(112̄0) Y₃ScC₂Se₂ surface [P3m1], film 9.1 angstroms in thickness / hybrid DFT (HSE06) / average nearest-neighbor distance ⟨d_NN⟩ 2.419 Å / vertical distance between the film's topmost and bottommost nuclei 8.473 Å / minimum distance between any two atoms 2.127 Å
MgYRh [P-62m], (10-10) surface, 6.3 Å film / DFT (r2SCAN) / average nearest-neighbor distance ⟨d_NN⟩ 2.705 Å / vertical distance between the film's topmost and bottommost nuclei 4.985 Å / minimum distance between any two atoms 2.641 Å
(100) LaSeCl surface [Pnma], film 7.5 angstroms in thickness / hybrid DFT (HSE06) / average nearest-neighbor distance ⟨d_NN⟩ 2.947 Å / vertical distance between the film's topmost and bottommost nuclei 6.524 Å / minimum distance between any two atoms 2.881 Å
CaZn2GaSi, (100) film, about 8 Å thick (on the ordered crystal's own axes), with La for the outermost Ca / DFT (PBEsol) / average nearest-neighbor distance ⟨d_NN⟩ 2.634 Å / out-of-plane distance between the outermost atoms 6.436 Å / nearest-neighbor distance between a substituted site and the rest of the film 3.160 Å